formula & symmetry & functional & remark & result \\
\hline
NbWVC3 & Cm & WC & - & density of states within about 0.2 eV of the Fermi level 0.639 states/eV per atom \\
MgScInAl & Pmmm & HSE12s & without LO-TO splitting & highest zone-center phonon frequency 289 cm⁻¹ \\